{"formula": "rhombohedral Al9 La1 Sr2", "sg": "R-3m", "case": "using the Ca2LaAl9 cell parameters", "xc": "DFT (r2SCAN)", "phonon resistivity ρ_ph perpendicular to c at T = 300 K [uOhm cm]": 28.40, "ρ_ph(300 K) along c [uOhm cm]": 37.60, "electron-phonon mass enhancement parameter λ": 0.424, "average distance an electron travels between collisions at 300 K [nm]": 7.351}
{"formula": "trigonal Ba1 Ge1 Si1 Sr1 Zn2", "sg": "P3m1", "xc": "DFT (r2SCAN)", "remark": "doubtful", "phonon resistivity ρ_ph perpendicular to c at T = 300 K [uOhm cm]": 53.50, "ρ_ph(300 K) along c [uOhm cm]": 258.9, "electron-phonon mass enhancement parameter λ": 0.199, "average distance an electron travels between collisions at 300 K [nm]": 9.617}